Simulation summary

According to r2SCAN+rVV10, LaMg4Ag2 (space group P42/mnm) has an elongation of the equilibrium shape of 1.04, a flatness of the equilibrium shape of 1, a mean surface energy of the equilibrium shape of 1.037 J/m², a formation energy of a 5 nm particle of -0.012 eV per atom and a sphericity of the equilibrium shape of 0.96. At the r2SCAN level, Ho3Cu4Ge4 (space group Immm) shows an elongation of the equilibrium shape of 1.05, a flatness of the equilibrium shape of 1.13, a share of the equilibrium shape on its main form of face of 36 %, a mean surface energy of the equilibrium shape of 1.40 J/m², a formation energy of a 5 nm particle of -0.508 eV per atom and a sphericity of the equilibrium shape of 0.95. At the r2SCAN+rVV10 level, Tb2FeSi2 (space group C2/m) shows an elongation of the equilibrium shape of 1.18, a flatness of the equilibrium shape of 1.164, a share of the equilibrium shape on its main form of face of 25 %, a mean surface energy of the equilibrium shape of 1.51 J/m², a formation energy of a 5 nm particle of -0.480 eV per atom and a sphericity of the equilibrium shape of 0.92. At the r2SCAN level, BiIn2O5 (space group C2/c) shows an elongation of the equilibrium shape of 1.13, a flatness of the equilibrium shape of 1.031, a share of the equilibrium shape on its main form of face of 34 %, a mean surface energy of the equilibrium shape of 0.73 J/m², a formation energy of a 5 nm particle of -1.381 eV per atom and a sphericity of the equilibrium shape of 0.92. According to r2SCAN, ZrCoGe (space group Pnma) has an elongation of the equilibrium shape of 1.12, a flatness of the equilibrium shape of 1.07, a share of the equilibrium shape on its main form of face of 28 %, a mean surface energy of the equilibrium shape of 1.89 J/m², a formation energy of a 5 nm particle of -0.449 eV per atom and a sphericity of the equilibrium shape of 0.95. At the r2SCAN+rVV10 level, EuTiO3 (space group Pm-3m) shows an elongation of the equilibrium shape of 1, a flatness of the equilibrium shape of 1, a mean surface energy of the equilibrium shape of 1.531 J/m², a formation energy of a 5 nm particle of -3.392 eV per atom and a sphericity of the equilibrium shape of 0.97. At the r2SCAN+rVV10 level, chalcopyrite lithium indium telluride (space group I-42d) shows an elongation of the equilibrium shape of 1.12, a flatness of the equilibrium shape of 1, a share of the equilibrium shape on its main form of face of 45 %, a mean surface energy of the equilibrium shape of 0.45 J/m², a formation energy of a 5 nm particle of -0.629 eV per atom and a sphericity of the equilibrium shape of 0.93. According to r2SCAN+rVV10, NpH3CPO5 (space group P-1) has an elongation of the equilibrium shape of 1.14, a flatness of the equilibrium shape of 6.35, a share of the equilibrium shape on its main form of face of 73 % and a formation energy of a 5 nm particle of -1.787 eV per atom.